Gd2Ag2SeS3 (#8) by r²SCAN → largest local spin moment inside an integration sphere 6.96 μB
K3RhCl6 (#14) by r²SCAN+rVV10 → average Bader charge of K 0.86 e, average Bader charge of Rh 1.03 e, average Bader charge of Cl -0.60 e
C8H13NO3S (#4) by r²SCAN+rVV10 → average Bader volume of C 7.8 Å³, average Bader volume of H 6.4 Å³, average Bader volume of O 16.6 Å³, average Bader volume of N 14.0 Å³, average Bader volume of S 27.3 Å³
Cs2IrI2Br4 (I4/mmm) by r²SCAN+rVV10 → magnetization M 0.1 Bohr magnetons per atom
Eu2CrO3 (#71) by r²SCAN+U → calculated band gap Eg 0.0 eV
CaAlSi2 (#164) by r²SCAN → bare plasma frequency ωpl 2.64 eV, Fermi velocity vF (rms) 5.97 ×10⁵ m/s, ρ·λ 44.8 ×10⁻¹⁶ Ω m², ωp,min 1.57 eV, plasma frequency along the direction where it is highest 3.03 eV, figure of merit ρλ along the optimal transport axis 35.7 ×10⁻¹⁶ Ω m²
Ag3Bi3SnSe8 (#166) by r²SCAN+rVV10 → K/G 2.51, speed of sound (longitudinal) 3.43 km s⁻¹, transverse acoustic velocity 1.75 km s⁻¹, average sound speed v_avg 1.96 km s⁻¹, Debye temperature 198 K, lower limit of lattice thermal conductivity 0.44 W/m-K
ZrZnSi (#62) by r²SCAN → Zn quadrupolar coupling magnitude 8.27 MHz, highest-frequency Zn NQR line 2.44 MHz, Vzz(Si) 3.32 ×10²¹ V/m², Si-site field-gradient asymmetry parameter 0.05
Pd12InSb3 (P4/mmm) by r²SCAN → absorption cross section per particle volume (C_abs/V) for a small sphere immersed in water, 400 to 700 nm 14 μm²/μm³, absorption cross section per particle volume (C_abs/V) for a small sphere immersed in water, 700 to 1350 nm 3.1 μm²/μm³
Ca3Cr3(PO4)4 (P-1) by r²SCAN+U → saturation magnetization 0.14 T
NaLiHfO3 (#15) by r²SCAN → Hf 5d electron count per atom (filled states) 1.8, Hf 5d-band center vs. VBM (occupied states) -2.78 eV, O 2p electron count per atom (filled states) 5.1, O 2p-band center vs. VBM (occupied states) -1.71 eV
Cs2Ag2BaCl6 (#12) by r²SCAN+rVV10 → Vzz(Cs) -0.81 ×10²¹ V/m², Cs-site field-gradient asymmetry parameter 0.62, Cs quadrupolar coupling magnitude 0.067 MHz, highest-frequency Cs NQR line 0.014 MHz, Vzz(Ag) 12.7 ×10²¹ V/m², Ag-site field-gradient asymmetry parameter 0.63
CsOsHBr6 (#2) by r²SCAN+rVV10 → effective mass of holes at 12° to the b-axis 4.0 mₑ, m*h (20° off [11−1]) 9.0 mₑ, m*h (4° off [101]) 19 mₑ
Ca2MgPd2 (#127) by r²SCAN → L* value 83, CIELAB a* (+ red, − green) -1, CIE b* 13, chroma C* 13
Ba3ScNb2O9 (#164) by r²SCAN (remark: metallic, and in good metals electrons carry most of the heat) → K/G 1.69, speed of sound (longitudinal) 6.89 km s⁻¹, transverse acoustic velocity 3.96 km s⁻¹, average sound speed v_avg 4.40 km s⁻¹, Debye temperature 545 K, lower limit of lattice thermal conductivity 1.4 W/m-K
Mg3Pt12Si (#123) by r²SCAN → bare plasma frequency ωpl 4.40 eV, Fermi velocity vF (rms) 3.77 ×10⁵ m/s, ρ·λ 10.3 ×10⁻¹⁶ Ω m², ωp,min 3.53 eV, plasma frequency along the direction where it is highest 4.78 eV, figure of merit ρλ along the optimal transport axis 8.89 ×10⁻¹⁶ Ω m²